At the DFT (PBEsol) level, Sn3Be2Se3Te2 (R3m) (at p = 4 GPa) shows a volume of 22 Å³/atom.